crystal & case & functional & remark & result \\
\hline
Si(100)-(2×1), with one H on each dimer atom & etch step (*Si)SiF3 + HCl(g) → *SiH + SiClF3(g) (HCl breaking the last Si-Si back bond; once the site has reacted with 2 HF), 1.18 nm² cell & r2SCAN+rVV10 & not checked against measurements & E$_{ads}$ before reaction (negative = bound) -0.19 eV; ΔE$_{rxn}$ (separated reactants → separated products, most favourable site found) -0.94 eV \\
(101) face of α-cristobalite (SiO$_{2}$) bearing 4.9 single silanols (≡Si–OH) per square nanometre & reaction O-H* + NbF5 → O-NbF4* + HF (first ligand exchange), in-plane supercell area of 1.63 nm² & HSE06-D3(BJ)//r2SCAN+rVV10 & not checked against measurements & adsorption energy E$_{ads}$ of the reactant (negative = exothermic) -1.19 eV; overall reaction energy ΔE (isolated reactants → isolated products) -0.22 eV; ΔE$_{rxn}$ (separated reactants → separated products, best site found) -0.68 eV; reaction energy ΔE from non-interacting reactants to adsorbed products, desorption not included -1.09 eV; desorption energy of the gas-phase product 0.87 eV \\